Simulation summary

With r2SCAN, we obtain for a Zn_{Co} center in CoCuSn2 (P-3m1, No. 164) (25% Zn doping) a density of electronic states g(E) within roughly 0.4 eV on either side of the Fermi level of 0.517 states/eV per atom. Calculations on BaSrTi2O6 (Fm-3m, No. 225) with PBE yield a calculated bandgap of 1.8 eV. Experiment gives Ba0.5Sr0.5TiO3 (alloy, Pm-3m) an optical gap of 3.05 eV (film, spin-coated at 5500 rpm on Si, annealed at 850 C, Tauc plot from reflectance).